Calculated properties

Task: estimate the r²SCAN+rVV10 result for V3MoO4(PO4)4 [P2, no. 3].
Answer: density 3.71 g/cm^3, formation energy with respect to competing phases 2 meV atom⁻¹ and cohesive energy 5.71 eV/atom